Compound & Space group & System & Method & Mean radial shift ⟨Δr⟩ of the defect's first neighbours (negative if inward) [angstrom] & Greatest distance moved by any host atom [angstrom] \\
\hline
3C-silicon carbide & F$\bar{4}$3m, no. 216 & neutral V$_\text{Si}$, simulation box of 32 atoms & PBE & 0.174 & 0.174 \\
orthorhombic Zr$_2$TaCo$_2$Si$_3$ & Cmc2$_1$, no. 36 & neutral V$_\text{Si}$ (site 3 of 3), simulation box of 48 atoms & PBEsol & -0.017 & 0.214 \\
monoclinic Hf$_2$ZrTiO$_8$ & Pm, no. 6 & neutral V$_\text{Hf}$ (site 2 of 2), simulation box of 24 atoms & PBEsol & 0.118 & 1.454 \\
monoclinic Si$_3$C$_2$Ge & P2$_1$, no. 4 & neutral V$_\text{Ge}$, simulation box of 24 atoms & r2SCAN & -0.192 & 0.347 \\
monoclinic InGa$_4$P$_4$Sb & Cm, no. 8 & neutral V$_\text{Ga}$ (site 3 of 4), simulation box of 30 atoms & PBE & -0.032 & 0.196 \\
tetragonal Sr$_2$ScNbO$_6$ & I4/m, no. 87 & neutral V$_\text{O}$ (6-fold site), simulation box of 30 atoms & PBE & 0.032 & 0.049 \\
beta-Mn-type Mo$_3$Al$_2$C & - & neutral V$_\text{Mo}$, simulation box of 24 atoms & PBEsol & -0.073 & 0.148 \\
beta-TaNO & P2$_1$/c, no. 14 & neutral V$_\text{N}$, simulation box of 24 atoms & PBE & 0.009 & 0.100 \\
orthorhombic BiInSb$_2$Te$_6$ & Imm2, no. 44 & neutral V$_\text{Te}$ (site 6 of 6), simulation box of 30 atoms & PBE & 0.056 & 0.224 \\
trigonal W$_2$Mo$_2$Se$_5$Te$_3$ & P3m1, no. 156 & neutral V$_\text{Se}$ (site 4 of 5), simulation box of 36 atoms & rev-vdW-DF2 & -0.058 & 0.062 \\
hexagonal WMoSe$_2$Te$_2$ & P$\bar{6}$m2, no. 187 & neutral V$_\text{Se}$, simulation box of 24 atoms & rev-vdW-DF2 & -0.022 & 0.042 \\
Mn2SnMoO7 & Cm & neutral O vacancy (site 1 of 5), 33-atom cell & LDA & -0.183 & 0.735 \\
Ga4AlPAs4 & Cm & neutral P-on-As antisite (site 1 of 4), 30-atom cell & PBEsol & -0.064 & 0.065 \\
Cs2AgSbCl6 double perovskite & Fm-3m & neutral Ag-on-Cs antisite, 30-atom cell & PBEsol & -0.039 & 0.959 \\
cubic cesium silver indium chloride & - & neutral V$_\text{Cs}$, simulation box of 30 atoms & PBE & 0.062 & 0.103 \\
rucklidgeite (PbBi$_2$Te$_4$) & R$\bar{3}$m, no. 166 & neutral V$_\text{Bi}$, simulation box of 28 atoms & rev-vdW-DF2 & -0.040 & 0.277 \\
monoclinic BaSrO$_2$ & C2/m, no. 12 & neutral Ba$_\text{Sr}$, biaxial ε$_∥$ = -3.6% in (11$\bar{2}$0) ({110} in cubic indices), 36 atoms/cell & PBEsol & 0.086 & 0.098 \\
GaAl5N6 & Cm & neutral Ga-on-Al antisite (site 3 of 5), 36-atom cell & PBE & 0.054 & 0.063 \\
SiO2 & Pna21 & neutral O vacancy (site 1 of 2), 24-atom cell & PBE & -0.302 & 0.679 \\
rhombohedral NBT & R3, no. 146 & neutral Na$_\text{Ti}$ (6-fold site), simulation box of 30 atoms & r2SCAN & 0.257 & 0.553 \\
orthorhombic InAlAs$_2$ & Ima2, no. 46 & neutral Al$_\text{As}$ (next to 1 Al and 3 In), simulation box of 32 atoms & PBE & 0.037 & 0.190 \\
trigonal PtSeTe & P3m1, no. 156 & neutral V$_\text{Te}$, simulation box of 27 atoms & PBE+D3(BJ) & 0.015 & 0.094 \\
rhombohedral ScZnGaO$_4$ & R3m, no. 160 & neutral V$_\text{Ga}$, simulation box of 28 atoms & LDA & 0.214 & 0.803 \\
monoclinic Zn$_5$S$_4$Se & Cm, no. 8 & neutral V$_\text{S}$ (site 4 of 4), simulation box of 30 atoms & PBEsol & -0.241 & 0.550 \\